Compound, Case, Method, Remark, "ε11^S (static, ⊥ c)", ε33^S (static)
wurtzite ZnO doped with 41.7% Be on the cation sites, "stress-free, one quasi-random Zn28Be20O48 cell", r²SCAN+rVV10, not checked against measurements, 8.87, 9.31
wurtzite GaN with Gd on 16.7% of the cation sites, "(0001) film at +3% biaxial strain, one quasi-random Ga40Gd8N48 cell", LDA, not checked against measurements, 11.98, 14.14
"wz-GaN:Ca,Hf with 16.7% Ca and 16.7% Hf as percentages of all cation sites", "stress-free, one quasi-random Ga32Ca8Hf8N48 cell", r²SCAN+rVV10, not checked against measurements, 11.01, 13.45
"AlN (wurtzite), Hf content 12.5% of cation sites, compensating cation vacancies 4.17% of cation sites", "stress-free, one quasi-random Al40Hf6N48 cell", HSE06, -, 8.44, 12.88